Calculated properties

Formula; Space group; Case; Theory; Lowest optical phonon at the zone centre (negative if imaginary) [cm⁻¹]
LaGa2 intermetallic; P6/mmm; biaxially strained by +0.75% in the (0001) plane; PET-OMat-S (machine-learned potential); 44.18
CuWO3 (copper tungsten oxide); Pm-3m; -; DFT (PBE); -59.06